First-principles data

Calculations on La2Ru4GeSb3 [P-4m2, no. 115] with mBEEF yield a formation energy of -0.66 eV/atom.
With HSE06+D3(BJ), we obtain for 1T-TaS2 (remark: doubtful: it includes the strain energy of another functional's geometry) a formation energy of -1.21 eV/atom. Experiment gives TaS2 (phase not stated) a formation enthalpy of -354 kJ/mol (298.15 K).